| compound | space group | system | functional | remark | result |
|---|---|---|---|---|---|
| Ta2O5 | Pmmn | Rh substituting for Ta, 25% Rh | r2SCAN meta-GGA | - | cell parameter a 3.860 Å; b-axis length 12.82 Å; cell length c 3.825 Å; average distance from the dopant site to its 6 nearest neighbors 1.954 Å; relative change in volume per atom -2.133 % |
| Fr2VOF5 | I4mm | (100) surface, 12.7 Å film | r2SCAN meta-GGA | - | CBM depth below vacuum 4.74 eV |
| Ag4BiSb | #216 | neutral Ag vacancy, 24-atom cell | r²SCAN+SOC | - | near-Fermi-level density of states (DOS, window half-width ≈ 0.4 eV) 0.394 states/eV per atom |
| BaSr2CrF8 | #2 | (110) surface plane, 10.6 Å film | DFT (PBEsol) | - | surface energy 0.31 J/m2 |
| Ag2InAlTe4 | #82 | Pb on the In site, 1 in 5 | r2SCAN meta-GGA | - | total magnetic moment per cell 1 Bohr magnetons; largest local spin magnetic moment μ_spin 0.110 Bohr magnetons |
| Ba2HgAsBi | #36 | (110) surface plane, 9.2 Å film | r2SCAN meta-GGA | - | surface energy 0.58 J/m2 |
| La2Pt3NiAl4 | #115 | neutral Pt vacancy (5-fold site), 30-atom cell, from the pure elements | HSE06 hybrid DFT | doubtful: it includes the strain energy of another functional's geometry | defect formation energy 3.44 eV |
| SnSi6Ge7 | #8 | C on the Ge site (site 7 of 7), 1 in 21 | DFT (PBEsol) | - | calculated HOMO-LUMO gap 0.153 eV |
| AlP3 | - | (10-11) film, about 10 Å thick, with In for the outermost Al | DFT-LDA | doubtful: the gap is so narrow that the bands may be crossed or inverted | calculated Eg 0.05 eV |
| InGa4AlSb6 | #6 | neutral Al-on-Sb antisite (site 5 of 6), 24-atom cell, from the pure elements | MACE-MPA-0 (machine-learned potential) | - | defect formation energy 1.08 eV |
| WO2Cl2 | #9 | isolated sheet, 3 layers | rVV10 | doubtful | directionally averaged hole effective mass (harmonic mean) 9.080 m_0 |
| CsRb4I5 | R-3m | Sr substituting for Rb (site 2 of 2), 1 in 12 | PET-OMat-S+D3(BJ) (machine-learned potential) | - | ΔE_sub 0.46 eV |
| Fe2Co3Pt | P4/mmm | neutral Pt vacancy, 24-atom cell, from the pure elements | PET-OMat-S (machine-learned potential) | - | defect formation energy 1.63 eV |
| BaRu2Ge2 | Fddd | neutral Ru-on-Ge antisite, 30-atom cell | HISS | - | near-Fermi-level density of states (DOS, window half-width ≈ 0.4 eV) 0.236 states/eV per atom |
| LaIrSb | #189 | - | MACE-MPA-0 (machine-learned potential) | - | formation enthalpy -0.84 eV atom⁻¹ |
| GaAl2AsSb2 | #119 | (100) surface plane, 4.2 Å film | r2SCAN meta-GGA | - | surface energy 0.54 J/m2 |